First-principles data

Compound; System; Theory; Remark; Result
an adlayer of CH2CHCH2 on Si-terminated CoSi2(111); 1.12 nm² cell; optB88-vdW//rev-vdW-DF2; "not checked against measurements; the surface itself rearranges; the thin slab's top layer has slid"; "mean formation energy per adsorbate (4.5 per nm², against CH4(g) and H2(g)) 2.65 eV; mean formation energy per adsorbate (5.4 per nm², against CH4(g) and H2(g)) 2.72 eV; mean formation energy per adsorbate (6.3 per nm², against CH4(g) and H2(g)) 2.76 eV; mean formation energy per adsorbate (8.1 per nm², against CH4(g) and H2(g)) 2.88 eV"
adsorbed SiH on the (10-15) surface of ruthenium; periodic surface cell of 1.35 square nanometres; rev-vdW-DF2; a forced packing, past saturation; mean formation energy per adsorbate (17.7 per nm², against SiH4(g) and H2(g)) -1.00 eV
adlayer of atomic Mo on Mo/Si-terminated tetragonal MoSi2(110); periodic surface cell of 1.25 square nanometres; optB88-vdW//rev-vdW-DF2; not checked against measurements; "mean formation energy per adsorbate (0.8 per nm², against Mo(s)) 1.81 eV; mean formation energy per adsorbate (16.8 per nm², against Mo(s)) 0.65 eV"
overlayer of (CH₃)₃CN on Si-terminated Mo₃Si(110); periodic surface cell of 2.03 square nanometres; RPBE//rev-vdW-DF2; "not checked against measurements; the surface itself rearranges; a forced packing, past saturation; may be far too high, as forms that rebuild the surface were set aside"; mean formation energy per adsorbate (4.9 per nm², against CH4(g), NH3(g) and H2(g)) 5.80 eV
atomic oxygen adsorbed as a layer on Ni(111); periodic surface cell of 0.85 square nanometres; r²SCAN+rVV10//rev-vdW-DF2; not checked against measurements; "mean formation energy per adsorbate (1.2 per nm², against O2(g)) -2.64 eV; mean formation energy per adsorbate (4.7 per nm², against O2(g)) -2.70 eV; mean formation energy per adsorbate (7.1 per nm², against O2(g)) -2.46 eV; mean formation energy per adsorbate (9.4 per nm², against O2(g)) -2.24 eV; mean formation energy per adsorbate (11.8 per nm², against O2(g)) -2.01 eV; mean formation energy per adsorbate (15.3 per nm², against O2(g)) -1.67 eV"
CH₂CHCH₂ adlayer on the Ni/Si-terminated NiSi(010) surface (b < a < c); periodic surface cell of 1.16 square nanometres; RPBE//rev-vdW-DF2; "not checked against measurements; lies above a mixture of thinner and denser layers in rev-vdW-DF2"; mean formation energy per adsorbate (6.1 per nm², against CH4(g) and H2(g)) 3.95 eV
overlayer of NH on Si-terminated TaSi₂(10-12); periodic surface cell of 1.53 square nanometres; rev-vdW-DF2; "not checked against measurements; the surface itself rearranges"; mean formation energy per adsorbate (17.7 per nm², against NH3(g) and H2(g)) -0.27 eV
adsorbed CH₃O on the (111) surface of platinum; periodic surface cell of 1.29 square nanometres; optB88-vdW//rev-vdW-DF2; -; "mean formation energy per adsorbate (9.3 per nm², against CH4(g), H2O(g) and H2(g)) 1.68 eV; mean formation energy per adsorbate (10.1 per nm², against CH4(g), H2O(g) and H2(g)) 1.82 eV; mean formation energy per adsorbate (10.9 per nm², against CH4(g), H2O(g) and H2(g)) 1.98 eV"
adsorbed N(CH₃)₂ on the (111) surface of molybdenum; periodic surface cell of 1.2 square nanometres; r²SCAN+rVV10//rev-vdW-DF2; -; "mean formation energy per adsorbate (0.8 per nm², against CH4(g), NH3(g) and H2(g)) 0.58 eV; mean formation energy per adsorbate (1.7 per nm², against CH4(g), NH3(g) and H2(g)) 0.56 eV; mean formation energy per adsorbate (2.5 per nm², against CH4(g), NH3(g) and H2(g)) 0.55 eV; mean formation energy per adsorbate (3.3 per nm², against CH4(g), NH3(g) and H2(g)) 0.63 eV; mean formation energy per adsorbate (4.2 per nm², against CH4(g), NH3(g) and H2(g)) 0.74 eV; mean formation energy per adsorbate (5.0 per nm², against CH4(g), NH3(g) and H2(g)) 0.85 eV"
adlayer of IrCp on Ir(211); periodic surface cell of 1.82 square nanometres; RPBE//rev-vdW-DF2; not checked against measurements; mean formation energy per adsorbate (4.4 per nm², against Ir(s), CH4(g) and H2(g)) 6.90 eV
CHC(ads) on TiN(100), mixed N–Ti termination; periodic surface cell of 1.07 square nanometres; optB88-vdW//rev-vdW-DF2; "not checked against measurements; at best metastable in rev-vdW-DF2; a forced packing, past saturation"; mean formation energy per adsorbate (11.2 per nm², against CH4(g) and H2(g)) 4.72 eV
layer of surface-bound CN on (021)-oriented ZrSi₂ with silicon termination (unit cell with c < a < b); periodic surface cell of 0.92 square nanometres; RPBE//rev-vdW-DF2; "not checked against measurements; the surface itself rearranges; at best metastable in rev-vdW-DF2; lies above a mixture of thinner and denser layers in rev-vdW-DF2; may be far too high, as forms that rebuild the surface were set aside"; "mean formation energy per adsorbate (10.9 per nm², against CH4(g), NH3(g) and H2(g)) 3.12 eV; mean formation energy per adsorbate (14.2 per nm², against CH4(g), NH3(g) and H2(g)) 3.11 eV"